Computed values

r2SCAN run on Ca4AsSeSCl (I-4m2) finished: lowest q = 0 optical phonon frequency ν_opt (minus sign if imaginary) = 94.60 1/cm, relative permittivity ε_r (electronic contribution, averaged over directions) = 5.253, zero-frequency electronic refractive index (directional average) = 2.292
vdW-DF3-opt2 run on Ca2CdS3 (Immm) finished: lowest q = 0 optical phonon frequency ν_opt (minus sign if imaginary) = -104.9 1/cm
r2SCAN run on SrLi2GeS2Se2 (C2), +2% equibiaxial strain in (001), other strain components zero finished: lowest q = 0 optical phonon frequency ν_opt (minus sign if imaginary) = 84.09 1/cm, relative permittivity ε_r (electronic contribution, averaged over directions) = 4.812, zero-frequency electronic refractive index (directional average) = 2.194
MACE-MPA-0 (machine-learned potential) run on Mn5Ni (P-62m) finished: lowest q = 0 optical phonon frequency ν_opt (minus sign if imaginary) = 117.7 1/cm
r²SCAN+D3(BJ)-ATM run on K3RbBeAs2 (R3m) finished: lowest q = 0 optical phonon frequency ν_opt (minus sign if imaginary) = 40.45 1/cm, relative permittivity ε_r (electronic contribution, averaged over directions) = 4.217, zero-frequency electronic refractive index (directional average) = 2.054
PET-MAD-S 1.6 (machine-learned potential) run on Zr4Ru (I4/m) finished: lowest q = 0 optical phonon frequency ν_opt (minus sign if imaginary) = 74.33 1/cm
HSE06 run on In3GaP3As (Pm), at 2 GPa finished: lowest q = 0 optical phonon frequency ν_opt (minus sign if imaginary) = 57.89 1/cm
HISS run on L21 TiCu2Al, (001)-plane biaxial strain: +0.8% finished: lowest q = 0 optical phonon frequency ν_opt (minus sign if imaginary) = 148.7 1/cm